Calculated properties

bixbyite In2O3 in Ia-3, Gd on In's site, C2-symmetric In site, neutral by HSE06 hybrid DFT → shortest Gd–O distance around Gd (×2) 2.22 Å, Gd–O bond-stretching force constant (2 nearest O neighbours) 6.0 eV/Å², distance from Gd to each of its 3rd to 4th closest O neighbors 2.26 Å, k_stretch(Gd–O) for the 3rd–4th nearest O 5.1 eV/Å², distance from Gd to each of its 5th through 6th closest O neighbors 2.31 Å, radial spring constant between gadolinium and the 5th to 6th closest oxygen atoms 3.4 eV/Å²